{"compound": "pristine Ta(110)", "system": "surface Ta atom (bonded to H and 10 Ta, and to C of the adsorbate; 0.1 Å above the adsorbate-free surface's top heavy atom; one of 2 alike) beside reacted ZnEt2 (split into C2H5Zn (on Ta) and C2H5 (on Ta)), adsorbed at an areal density of 0.81/nm²", "method": "r²SCAN ΔSCF on r²SCAN+rVV10 geometries", "remark": "its lab check passed, but had no case like this; other products may be lower", "Ta 4f7/2 core-level binding energy relative to E_F (calibrated against one experimental peak) [eV]": 22.07, "Ta 4f7/2 CLS relative to the substrate component [eV]": 0.50, "initial-state Ta 4f7/2 chemical shift referenced to the substrate signal [eV]": 0.60, "Ta 4f7/2 XPS shift due to final-state effects, measured from the substrate's own peak [eV]": -0.10}
{"compound": "clean c-TaN(100) with a distorted structure", "system": "surface Ta atom (bonded to 5 N, and to Sn of the adsorbate; 0.7 Å below the adsorbate-free surface's top heavy atom) beside reacted Sn(NMe2)4 (split into C6H18N3Sn (on Ta) and C2H6N (on Ta)), adsorbed at an areal density of 0.65/nm²", "method": "r²SCAN ΔSCF on r²SCAN+rVV10 geometries", "remark": "its lab check passed, but had no case like this; the thin slab distorts; the surface is metastable, as it has a lower form; the slab is probably too thin, so it may be 0.4 eV off; its calibration, in a metal, may not carry over; other products may be lower", "Ta 4f7/2 core-level binding energy relative to E_F (calibrated against one experimental peak) [eV]": 23.78}